Computed values

Compound & Symmetry & Functional & Result \\
\hline
NaTl2InF6 & Fm-3m & an optimally tuned hybrid (PBE-based, with a spin-orbit correction) & calculated energy difference ΔE_g between the smallest direct and fundamental band gaps using the optimally tuned (OT) hybrid 0.00 eV \\
I2 S1 Sn2 & C2/m & an optimally tuned hybrid (PBE-based, with a spin-orbit correction) & calculated energy difference ΔE_g between the smallest direct and fundamental band gaps using the optimally tuned (OT) hybrid 0.12 eV \\
CsBiOF2 & Pnma & an optimally tuned hybrid (PBE-based, with a spin-orbit correction) & calculated energy difference ΔE_g between the smallest direct and fundamental band gaps using the optimally tuned (OT) hybrid 0.00 eV \\
Cu1 Lu2 P1 S2 & R3m & an optimally tuned hybrid (PBE-based, with a spin-orbit correction) & calculated energy difference ΔE_g between the smallest direct and fundamental band gaps using the optimally tuned (OT) hybrid 1.13 eV \\
Sr2CaTeO6 & P21/c & an optimally tuned hybrid (PBE-based, with a spin-orbit correction) & calculated energy difference ΔE_g between the smallest direct and fundamental band gaps using the optimally tuned (OT) hybrid 0.09 eV \\
Ca2 O8 Zr3 & Pm & an optimally tuned hybrid (PBE-based, with a spin-orbit correction) & calculated energy difference ΔE_g between the smallest direct and fundamental band gaps using the optimally tuned (OT) hybrid 0.20 eV \\
B3 Ca2 Cl1 H12 & C2221 & an optimally tuned hybrid (PBE-based) & calculated energy difference ΔE_g between the smallest direct and fundamental band gaps using the optimally tuned (OT) hybrid 0.00 eV; short-range HFX fraction α_SR (tuned) 46.0 %; quadratic spread of the Wannier function used to tune the functional 1.38 Å² \\
vacancy-ordered double perovskite Rb2TiI6 & - & an optimally tuned hybrid (PBE-based, with a spin-orbit correction) & calculated energy difference ΔE_g between the smallest direct and fundamental band gaps using the optimally tuned (OT) hybrid 0.02 eV \\
defect chalcopyrite zinc thiogallate & - & an optimally tuned hybrid (PBE-based, with a spin-orbit correction) & calculated energy difference ΔE_g between the smallest direct and fundamental band gaps using the optimally tuned (OT) hybrid 0.00 eV \\
Hg2 O4 Si1 & I41/a & an optimally tuned hybrid (PBE-based, with a spin-orbit correction) & calculated energy difference ΔE_g between the smallest direct and fundamental band gaps using the optimally tuned (OT) hybrid 0.35 eV \\
CuSc3SiS7 & P63 & an optimally tuned hybrid (PBE-based, with a spin-orbit correction) & calculated energy difference ΔE_g between the smallest direct and fundamental band gaps using the optimally tuned (OT) hybrid 0.00 eV \\
B3 H4 Na3 O8 & Cc & an optimally tuned hybrid (PBE-based) & calculated energy difference ΔE_g between the smallest direct and fundamental band gaps using the optimally tuned (OT) hybrid 0.04 eV; short-range HFX fraction α_SR (tuned) 36.1 %; quadratic spread of the Wannier function used to tune the functional 0.98 Å² \\